First-principles data

According to r2SCAN meta-GGA, Ba39RuO40 (space group P4/m) has a volume of 21.1 Å³/atom.

At the r2SCAN meta-GGA level, Ba6Mg19Al4 (space group R3m) shows a volume of 28.4 Å³/atom.

According to r2SCAN meta-GGA, CsInO2 (space group R-3m) has a volume of 17.0 Å³/atom.

At the r2SCAN+U level, Ba4CuTi3O12 (space group C2/m) shows a volume of 13.3 Å³/atom.

At the r2SCAN-L level, Ru2GaAlGe (space group I4mm) shows a volume of 14.0 Å³/atom.

At the r2SCAN+U level, YFe2O5 (space group Pbam) shows a volume of 11.3 Å³/atom.

At the HSE06 hybrid DFT level, Cd5OS4 (space group I-4m2) shows a volume of 23.3 Å³/atom.

At the r2SCAN meta-GGA level, Ca4SnSe2S3 (space group R-3m) shows a volume of 24.7 Å³/atom.